{"formula": "wurtzite GaN alloyed with Sc at 16.7% of the cation sites", "case": "(0001) film at -2% biaxial strain, one quasi-random Ga40Sc8N48 cell, single domain", "xc": "r²SCAN", "remark": "not checked against measurements", "stiffness matrix element C11 [GPa]": 341, "stiffness matrix element C12 [GPa]": 158, "stiffness matrix element C13 [GPa]": 121, "stiffness matrix element C33 [GPa]": 354, "stiffness matrix element C44 [GPa]": 78}
{"formula": "CH3CH(CH3)OH(ads) → CH3CH(CH3)O(ads) + H(ads) on Ir(111) at a F precoverage of 11.6 nm⁻²", "case": "1.03 nm² cell", "xc": "r2SCAN+rVV10//rev-vdW-DF2", "remark": "the same calculation in rev-vdW-DF2 missed its lab check on clean surfaces' barriers; any barrier to entering the layer is left out", "transition-state energy relative to the gas-phase reactant [eV]": -1.19}
{"formula": "clean Si(001)-2×1, strained by +1.5% in its plane", "case": "reaction BH3(g) → BH2* + H* (dissociative adsorption) at the two atoms of one dimer (bare Si and bare Si), 2.44 nm² cell", "xc": "RPBE//r2SCAN+rVV10", "remark": "r2SCAN+rVV10 missed its lab check on barriers", "activation barrier from the adsorbed state [eV]": 0.06, "relative energy of the transition state (zero = separated reactants) [eV]": -1.63, "reverse reaction barrier [eV]": 0.03}
{"formula": "gas-phase reaction AlH(CH3)2 + N2H4 → AlH(NH2NH)(CH3) + CH4", "xc": "PW6B95-D3(BJ)//ωB97X-D3(BJ)", "molar reaction enthalpy ΔrH at T = 298 K [kJ/mol]": -108.5}
{"formula": "SiBr3 on (131)-oriented C54 TiSi2 with a mixed Si/Ti terminating layer (crystal axes chosen so that a < b < c)", "xc": "RPBE//rev-vdW-DF2", "remark": "the same calculation in rev-vdW-DF2 missed its lab check; some starts fell apart, so it may be short-lived", "formation energy E_f with respect to gaseous HBr, SiH4 and H2 [eV]": -3.31}
{"formula": "ordered Sc0.125Al0.875N", "sg": "Cm, No. 8", "case": "Hf incorporated on the Sc sublattice, an ordered alloy", "xc": "DD-RSH-CAM", "remark": "a lower state may be missing; this method missed its lab check on levels", "FWHM at 300 K of the luminescence from hole capture by a centre of charge 0 [eV]": 0.74}
{"formula": "bare NiSi(010), in the setting Pnma, whose b is the shortest axis versus amorphous SiO2 with 4.1 OH per nm²", "case": "initial uptake of tricarbonyl(trimethylenemethane)ruthenium after the inhibitor (dimethylamino)trimethylsilane (100 Pa; a layer with a one-molecule gap in each cell wherever it stays, which leaves NiSi(010) with none), precursor at 10 Pa", "xc": "transition-state theory on r2SCAN+rVV10 (no better than guessing on published processes)", "remark": "this method missed its lab check on sticking probabilities; first steps on ideal surfaces, not a film's selectivity; one patch of a glass that a learned potential made; the reference surface relaxed to a lower form; the slab has a lower form; this approach missed its lab check on selectivity; uptake on NiSi(010) may be too high; uptake on SiO2 is rough", "log10 of the uptake rate on NiSi(010) over that on SiO2 at 150 °C": 18.1}
{"formula": "methyl-functionalized amorphous SiO2 (model of SiOCH) with 2.8 Si-CH3/nm² and 1.4 OH/nm²", "case": "reaction O-[C10H23Si]* + Ru(EtCp)2 → O-Ru(EtCp)* + [C10H23Si]EtCp (Ru(EtCp)2 = bis(ethylcyclopentadienyl)ruthenium) at a full inhibitor layer of (dimethylamino)dimethyl(octyl)silane (bound by SiMe2(nOct)(NMe2) + H* → SiC10H23* + C2H7N; 0.7 per nm²), 1.45 nm² cell, gas at 10 Pa", "xc": "transition-state theory on rev-vdW-DF2//r2SCAN+rVV10", "remark": "not checked against measurements; a higher saddle may lie on the way; from a constrained structure, not a true saddle; one patch of a glass that a learned potential made; the slab may have a lower form; with estimated vibrations", "log10 of the net turnover frequency in s⁻¹ at 150 °C, neglecting competing reactions": -37.9, "log10 of the net turnover frequency in s⁻¹ at 250 °C, neglecting competing reactions": -29.7, "log10 of the net turnover frequency in s⁻¹ at 350 °C, neglecting competing reactions": -24.6}
{"formula": "a-InGaZnO4 (low density, 5.53 g/cc)", "case": "O atom (neighbours In at 2.04 Å (which has 5 O), In at 2.10 Å (5 O), In at 2.11 Å (6 O)), defect-free, quenched sample 2, 1 eV broadening, energy scale calibrated to ZnO's measured peak", "xc": "r2SCAN with half a core hole", "remark": "such values missed their lab check; a learned potential made the glass", "onset energy of the oxygen K-edge NEXAFS spectrum at the 0.25 Mb level [eV]": 531.43, "E_centroid (O K-edge XAS, 528–548 eV) [eV]": 538.36, "O K-edge XAS peak position (1st of 3 peaks) [eV]": 533.4, "O K-edge NEXAFS peak energy (2nd peak out of 3) [eV]": 535.9, "photon energy at the 3rd of 3 O K-edge absorption maxima [eV]": 540.3}
{"formula": "a single Mo adatom on Mo(110)", "xc": "transition-state theory on r2SCAN+rVV10", "remark": "this method missed its lab check on barriers", "surface-diffusion hop rate per path, lowest-barrier direction, 25 °C [s⁻¹]": 250, "surface-diffusion hop rate per path, lowest-barrier direction, 100 °C [s⁻¹]": 24000, "surface-diffusion hop rate per path, lowest-barrier direction, 250 °C [s⁻¹]": 4.4e+06, "surface-diffusion hop rate per path, lowest-barrier direction, 400 °C [s⁻¹]": 8e+07}
{"formula": "amorphous InGaZnO_x (In/Ga/Zn molar ratio 2/2/1)", "case": "Ga atom (bonded to 4 O; 3.11 Å from the defect) at interstitial H (charge -1; as a hydroxyl; nearest metals In at 2.6 Å, In at 2.8 Å, In at 2.9 Å, Ga at 3.0 Å and In at 3.1 Å)", "xc": "r²SCAN", "remark": "such values missed their lab check; a learned potential made the glass; the structure isn't a minimum in HSE06; metals trap two of the electrons, and in HSE06 such forms are almost never as stable as charge +1; includes a lasting rearrangement of the glass", "⁷¹Ga C_Q [MHz]": 12.6, "quadrupolar asymmetry": 0.30}
{"formula": "polar orthorhombic (Pca21) HfO2 with Ni on 3.12% of the cation sites and compensating vacancies on 1.56% of the O sites", "case": "stress-free, one quasi-random Hf31NiO63 cell, single domain, axis 1 the long one and 3 along the polarization as counted from fluorite", "xc": "LDA", "remark": "not checked against measurements", "stiffness matrix element C44 [GPa]": 89, "stiffness matrix element C55 [GPa]": 93, "stiffness matrix element C66 [GPa]": 130}
{"formula": "WF6 adsorbed on germanium (100)-(2×1) terminated with one Cl per dimer atom", "case": "coverage 0.78 per nm², intact", "xc": "r2SCAN+rVV10", "substrate deformation energy E_def,sub [eV]": 0.06, "E(adsorbate in adsorbed geometry) − E(relaxed free adsorbate) [eV]": 0.00, "interaction energy (E_int) of the distorted fragments, adsorbate and surface [eV]": -0.36, "nonlocal vdW term of the adsorption energy [eV]": -0.26}
{"formula": "V_O defect in the TaN(001)–m-HfO2(001)–TaN(001) sandwich", "case": "7.6 Å from the electrode's outer plane at interface 1, in the monoclinic HfO2, at a site bonded to 3 Hf, 7.5×10¹³ per cm²", "xc": "HSE", "remark": "one site in one model", "q at EF of the electrode [e]": 0.00, "shortest distance between Hf atoms across the vacancy [angstrom]": 3.21}
{"formula": "Ru(0001) (clean surface)", "case": "surface Ru atom (bonded to 9 Ru, and to S of the adsorbate; level with the adsorbate-free surface's top heavy atom; one of 2 alike) beside reacted MeSH (split into CH3S (on Ru) and H (on Ru)), coverage 0.99 per nm²", "xc": "r2SCAN+rVV10", "remark": "other products may be lower", "lower end of the Ru–Ru bond-length range [angstrom]": 2.59, "maximum Ru–Ru bond length [angstrom]": 2.81, "r(Ru_surf–S_ads) [angstrom]": 2.28}
{"formula": "the gas-phase reaction BiCl2(SH) → BiCl2 + SH", "xc": "PBE0-D3(BJ)", "remark": "not checked against measurements", "bond dissociation enthalpy at 298 K [kJ/mol]": 227.5, "ΔS_rxn at 298 K and 1 bar [J/(mol K)]": 142}
{"formula": "gas-phase TS connecting the reactants H2O and Si(NH2)4 with the products NH3 and Si(OH)(NH2)3", "case": "singlet path; second reactant: a molecular model of an amino group; surface modeled: silicon nitride", "xc": "ωB97X-D3(BJ)", "absolute frequency of the imaginary mode [cm^-1]": 997, "Hirshfeld partial charge summed over the first reactant's atoms [e]": -0.08}
{"formula": "the hcp Ru(0001) / 12 atomic planes of O-terminated rutile RuO2(100) / hcp Ru(0001) junction", "case": "listed from the bottom up, matched at 12:5:12 surface cells, strained by up to 3%, close-packed rows parallel", "xc": "GGA-PBEsol", "remark": "the same calculation in r2SCAN missed its lab check; an idealized interface; a layer is distorted or partly rebuilt; a lower structure may exist", "work of adhesion per unit area of the upper Ru to the RuO2 [J m-2]": 2.51}
{"formula": "an isolated pair of neutral Sc and I atoms", "case": "lowest electronic state found, spin-unrestricted", "xc": "scalar-relativistic CCSD(T)", "remark": "unlike r2SCAN's", "2M_S at R = 1.5 Å": 0.00, "2M_S at R = 1.6 Å": 0.00, "2M_S at R = 2.2 Å": 0.00}
{"formula": "intermediate in the aqueous cleavage of the Si-O bond of Si(OH)3-OH by HF with H3O⁺", "case": "3 further explicit waters, etchant at 1 mol/L, its parts already together, associative path; at this point: adduct", "xc": "ωB97M-V/SMD//B3LYP-D4", "Si-O Wiberg bond order (bond to the leaving group)": 0.41, "central Si atomic charge (IAO) [e]": 1.94, "intrinsic atomic orbital (IAO) charge of the departing oxygen [e]": -0.71, "Wiberg bond order of the new Si–F bond": 0.52}
{"formula": "surface step NH2* + O* ⟶ NH* + OH* on TaSi2(10-12) terminated by Si", "xc": "harmonic transition-state theory on rev-vdW-DF2", "remark": "this method missed its lab check on barriers; the surface itself rearranges; the barrier may be too low, as DFT didn't follow the whole path", "common logarithm of the rate constant of the forward reaction in s⁻¹ per site, at 200 °C and unit coverages": 2.3, "common logarithm of the rate constant of the forward reaction in s⁻¹ per site, at 300 °C and unit coverages": 4.1, "common logarithm of the rate constant of the forward reaction in s⁻¹ per site, at 400 °C and unit coverages": 5.4, "log10 kb (s⁻¹ per site, unit coverages) at 300 °C": 8.0}
{"formula": "gaseous Se(SiH3)Cl", "case": "name: chloro(silyl)selenium", "xc": "ωB97M-V//ωB97X-D3(BJ)", "cation energy change on optimisation from the neutral molecule's geometry [eV]": -0.26, "negative-ion energy change on relaxing from the neutral's geometry [eV]": -1.44}
{"formula": "a shorted capacitor of wurtzite Al0.67Sc0.33N (0001) between Mo(110) electrodes", "case": "8 cation planes thick, ordered alloy with zigzag chains of the rarer cation, bcc Mo strained to fit the film, abrupt single-domain model, with 1 N added for each outermost cation at its top interface, polarized toward the top interface, at the interface that the polarization points toward", "xc": "r2SCAN+rVV10", "remark": "not checked against measurements", "d_int (last cation plane of the film to first plane of the electrode) [angstrom]": 3.13, "buckling of the interfacial electrode plane [angstrom]": 0.33, "net Bader charge on the half of the electrode adjacent to the interface [e/nm²]": 9.47, "mean Bader charge on the outermost nitrogen atoms of the film [e]": -1.80, "largest outward offset of the film's N from its terminal cation layer [angstrom]": 2.36}
{"formula": "TaN", "sg": "P-6m2", "case": "free-standing 0.92 nm diameter [2-1-10] nanowire, 18 atoms per repeat, as Ta9N9", "xc": "PBEsol on rescaled r2SCAN geometries", "remark": "functionals differ widely on its moments; another spin state competes", "Fermi-level DOS per atom [states/(eV atom)]": 0.336}
{"formula": "titanium silicon carbide", "sg": "P63/mmc, No. 194", "case": "vacancy-mediated migration of Ru, on Si's site, paired with a vacancy of Si", "xc": "HSE06 on r2SCAN geometries", "remark": "not checked against measurements; a lower path may be missing; a hybrid on so coarse a k-mesh is unreliable in a metal; activation energies built on it missed their lab check", "barrier to migration parallel to the (001) plane [eV]": 0.92}
{"formula": "N_O close to the interface of the a-SiO2/a-InGaZnO4 heterostructure, model no. 2", "case": "3.5 Å into the amorphous InGaZnO4 from interface 1", "xc": "TASK", "remark": "one site in one model; shallow levels aren't counted", "stable charge state q at EF = EV (amorphous InGaZnO4) [e]": 1, "stable charge state with the Fermi level at the conduction band minimum of a-InGaZnO4 [e]": -1}
{"formula": "gaseous ScCl2Br", "xc": "PBE0-D3(BJ)", "total dipole moment [D]": 0.04, "HOMO level [eV]": -8.81, "computed ΔE_HOMO-LUMO [eV]": 5.60, "zero-point vibrational energy (ZPVE) [kJ/mol]": 8.6, "S⦵(298 K) [J/(mol K)]": 349, "harmonic IR peak position of the most intense band [cm^-1]": 480}
{"formula": "MoOI4(ads) → MoI4(ads) + O(ads) on hexagonal MoSi2(10-11) (Si termination)", "xc": "rev-vdW-DF2", "remark": "this method missed its lab check; the saddle has no imaginary mode on a rigid slab; further bonds break past the saddle", "activation energy (Ea) relative to the adsorbed reactant state [eV]": 0.28, "transition-state energy relative to the gas-phase reactant [eV]": -3.71}
{"formula": "gas-phase dissociation SiCpMe → SiCp + CH3", "xc": "PBE0-D3(BJ)//ωB97X-D3(BJ)", "remark": "not checked against measurements", "bond dissociation energy D_0 [eV]": 2.84}
{"formula": "Cl atom loss from gaseous MoCl4 to form MoCl3", "xc": "ωB97M-V//ωB97X-D3(BJ)", "remark": "not checked against measurements", "bond dissociation energy D_0 [eV]": 3.30}
{"formula": "atomic Br adsorbed on Si-terminated tetragonal WSi2(112)", "xc": "rev-vdW-DF2", "remark": "this method missed its lab check on binding energies", "G_ads (harmonic), 10 Pa, 200 °C [eV]": -2.31, "G_ads (harmonic), 10 Pa, 300 °C [eV]": -2.11, "G_ads (harmonic), 10 Pa, 400 °C [eV]": -1.91}
{"formula": "bare W(110) slab", "case": "reaction MoCp2H2 → C10H11Mo* + H* (by C-H scission; MoCp2H2 = bis(cyclopentadienyl)dihydridomolybdenum) at a full inhibitor layer of acetic acid (bound by AcOH → C2H3O2* + ½ H2; 7.4 per nm²), less one molecule per cell,, 1.48 nm² cell, gas at 10 Pa", "xc": "transition-state theory on optB88-vdW//r2SCAN+rVV10", "remark": "not checked against measurements; a higher saddle may lie on the way; a product has no bond to the surface, and might desorb; with estimated vibrations", "log kb (base 10, backward reaction, s⁻¹) at 250 °C": -3.5}